| crystal | system | theory | O–C distance in the transition state, breaking bond [Å] | imaginary frequency of the transition state (magnitude, rigid slab) [cm^-1] | q<sub>ads</sub>(TS), net Bader charge [e] | ZPE correction to E<sub>a</sub>,fwd [eV] |
|---|---|---|---|---|---|---|
| formation of CHOH* and O* from HCOOH* on the Rh(211) slab with EtCp preadsorbed at a surface density of 1.7 nm⁻² | simulation cell of 1.78 nm² in the surface plane | rev-vdW-DF2 | 2.04 | 333 | -0.61 | -0.04 |